Simulation summary

| crystal | system | theory | remark | result |
|---|---|---|---|---|
| amorphous In-Ga-O with In:Ga = 2:1 | O atom (bonded to 3 In and 1 Ga; 3.81 Å from the defect) at an O vacancy (charge +2; the missing O was bonded to 4 In; nearest metals In at 1.8 Å, In at 2.3 Å, In at 2.5 Å, In at 2.8 Å and Ga at 3.5 Å) | r²SCAN | such values missed their lab check; a learned potential made the glass; includes a lasting rearrangement of the glass; the sign means little, as η is near 1 | C_Q(¹⁷O) -2.45 MHz; electric-field-gradient (EFG) asymmetry η 0.97 |
| reaction Ir(C2H4)2(Cp)* + O* → Ir(C2H4)2* + cyclo[CH(O)CHCHCHCH]* on Ir(111) precovered with 5.0 O per nm² | 1.61 nm² cell | rev-vdW-DF2 | this method missed its lab check on clean surfaces' barriers; the path may rise further; only an estimate, as no saddle converged | ΔE‡ from the separately adsorbed reactants 1.51 eV |
| HfO2-on-SiO2 dielectric stack on the (001) surface of silicon | O vacancy (charge 0; 1.6 Å into the amorphous HfO2 from the SiO2/HfO2 interface nearest the channel's upper face; nearest its centre are O at 1.4 Å, O at 1.6 Å and Hf at 2.0 Å) in a stack | PBEsol on HSE06 geometries | atoms' shifts narrowly missed their lab check; one small model of the interface; atoms move off their sites; the defect has rebonded away from its first site | initial-state Hf 4f BE with the defect minus that without it, for one atom 3.3 Å from the defect center -0.22 eV; initial-state Hf 4f BE with the defect minus that without it, for one atom 3.4 Å from the defect center -0.24 eV; defect-induced initial-state O 1s binding-energy shift averaged over 2 atoms 3.4 Å from the defect center -0.30 eV; initial-state O 1s BE with the defect minus that without it, for one atom 3.5 Å from the defect center -0.03 eV |
| bare m-ZrO2(-111) surface | ordered monolayer of the phosphonic acid C7H9O3P (R-PO(OH)2 → RPO3H* + H*, R = benzyl, H* on a surface anion), 4.51 molecules per nm², 2 per cell | rev-vdW-DF2 | this kind of calculation missed its lab check; such tilts were far too large; a proton has passed between the heads, so the equation gives their average form | average chain tilt angle with respect to the surface normal 22 degrees |